AbA BcB AbA BcB AbA BcB polytype of 6-layer MoS₂, sites labeled bottom to top, uppercase for anions and lowercase for cations by rev-vdW-DF2 (remark: not checked against measurements; this method probably binds layers somewhat too strongly) -> interlayer binding energy per van der Waals gap 22.66 meV Å⁻²
3-layer stack of α-In2Se3-type In2S3 (fourfold side down) in AbBcA BcCaB CaAbC stacking, sites labeled bottom to top, uppercase for anions and lowercase for cations by optB86b-vdW (remark: not checked against measurements; rough, as the gap is nearly or fully closed; this method probably binds layers somewhat too strongly) -> interlayer binding energy per van der Waals gap 20.81 meV Å⁻²
parallel bilayer of CdI2-type PbBr2 sliding from AbC AbC to AbC BcA stacking, sites labeled bottom to top, uppercase for anions and lowercase for cations by optB86b-vdW (remark: not checked against measurements; sensitive to the choice of valence shells) -> interlayer binding energy in AbC AbC stacking 13.95 meV Å⁻², interlayer sliding barrier out of the AbC AbC stacking 21.34 meV per unit cell, ΔE_b/A for sliding out of AbC AbC stacking 1.301 meV Å⁻², sliding barrier relative to AbC BcA stacking 19.82 meV per unit cell, peak sliding shear stress from the AbC AbC stacking configuration 266 MPa
GaSe-type Ga₂SSe bilayer (upper layer S-Ga-Ga-Se, lower layer Se-Ga-Ga-S, from the bottom) sliding from AbbA BccB to AbbA CaaC stacking, sites labeled bottom to top, uppercase for anions and lowercase for cations by optB86b-vdW (remark: not checked against measurements; sensitive to the choice of valence shells) -> E_b 18.86 meV Å⁻², barrier to relative in-plane translation of the layers 15.72 meV per unit cell, E_barrier/A for interlayer sliding 1.338 meV Å⁻², maximum interfacial shear stress between the sliding layers 317 MPa
monolayer WS₂ supported by a polar CuGaP₂Se₆ monolayer, commensurate 2×2/1×1 heterobilayer, strain applied to the polar layer, whose dipole points at WS₂ on its Cu side by rev-vdW-DF2 (remark: not checked against measurements; sensitive to the choice of valence shells) -> E_b 18.92 meV Å⁻², distance from the top atomic plane of the lower layer to the bottom atomic plane of the upper layer 3.310 Å
5-layer stack of BN in Ab Bc Ca Ab Bc stacking, sites labeled bottom to top, uppercase for anions and lowercase for cations by rev-vdW-DF2 (remark: not checked against measurements; this method probably binds layers somewhat too strongly) -> interlayer binding energy per van der Waals gap 21.30 meV Å⁻²
monolayer SnS₂ supported by a polar CuGaP₂Se₆ monolayer, commensurate √3×√3/1×1 stack, 30° relative rotation, matching strain applied to the polar layer, its dipole moment directed towards SnS₂, which faces its copper side by rev-vdW-DF2 (remark: not checked against measurements; sensitive to the choice of valence shells) -> E_b 18.71 meV Å⁻², distance from the top atomic plane of the lower layer to the bottom atomic plane of the upper layer 3.060 Å
WS₂ (N = 5) in the AbA–CaC–BcB–AbA–BaB stacking order, sites labeled bottom to top, uppercase for anions and lowercase for cations by rev-vdW-DF2 (remark: not checked against measurements; this method probably binds layers somewhat too strongly) -> interlayer binding energy per van der Waals gap 22.63 meV Å⁻²
bilayer of MoSiGeN4 (N-Si-N-Mo-N-Ge-N from the bottom) on MoSiGeN4 (N-Ge-N-Mo-N-Si-N from the bottom) sliding from AbBcBbA BcCaCcB to AbBcBbA CaAbAaC stacking, sites labeled bottom to top, uppercase for anions and lowercase for cations by optB86b-vdW (remark: not checked against measurements; this method probably binds layers somewhat too strongly) -> E_b 26.88 meV Å⁻², barrier to relative in-plane translation of the layers 13.39 meV per unit cell, E_barrier/A for interlayer sliding 1.773 meV Å⁻²